Calculated properties

WC gives Pd$_4$Mo (I4/m) (+3% biaxial (001) strain at constant perpendicular cell length) a computed energy band gap of 0.00 eV.

When unstrained CdSnAs2 (chalcopyrite, I-42d) is measured, the band gap is 0.26 eV (298 K). TPSS gives chalcopyrite CdSnAs2 (I-42d) (-1.5% biaxial strain in the (001) plane) a computed energy band gap of 0.00 eV.

SCAN gives a two-dimensional structure of C$_3$NH$_5$Cl a computed energy band gap of 4.60 eV.

optB88-vdW gives NbZr$_2$HfTe$_8$ (P2/m) a computed energy band gap of 0.00 eV.